First-principles data

transition-state theory on RPBE//r2SCAN+rVV10 predicts that the etch step H2O2(g) → H2O (near the surface, with no covalent bond to it) + O (on the site's own Si and its neighbour Si), with the surface's Si-Si parted (the first reaction of H2O2 near the Si-O back bond of (*O)(*Si)(*SiH)SiH; O inserted in one of its back bonds) on silicon (100) surface in the 2×1 reconstruction with one hydrogen atom at each end of every dimer (computational cell spanning 1.18 nm² in the surface plane) (remark: r2SCAN+rVV10 missed its lab check on barriers; another bond may react more easily) has a decadic logarithm of the barrier-crossing frequency per vacant site in s⁻¹ from the gas at 1 Torr and 25 °C of -7.2, a decadic logarithm of the barrier-crossing frequency per vacant site in s⁻¹ from the gas at 1 Torr and 250 °C of -3.1 and a decadic logarithm of the barrier-crossing frequency per vacant site in s⁻¹ from the gas at 1 Torr and 600 °C of -0.7.

transition-state theory on ωB97M-V//r2SCAN+rVV10 with a CCSD(T) cluster correction predicts that the reaction O-SiH(NMe2)2* + H → O-SiH(NMe2)(NMeCH2)* + H2 (hydrogen abstraction by a radical; following O-H* + SiH(NMe2)3 → O-SiH(NMe2)2* + HNMe2; the grafted Si is bonded to one O of the surface) on SiO<sub>2</sub>(101) surface (α-cristobalite) bearing 4.9 OH/nm² as single silanols (cell cross-section 1.63 nm² parallel to the surface) (remark: not checked against measurements) has a log10 of the number of barrier crossings per second per free site from the gas at 1 Torr, 100 °C of 1.5, a log10 of the number of barrier crossings per second per free site from the gas at 1 Torr, 200 °C of 2.3, a log10 of the number of barrier crossings per second per free site from the gas at 1 Torr, 300 °C of 2.8 and a log10 of the number of barrier crossings per second per free site from the gas at 1 Torr, 400 °C of 3.2.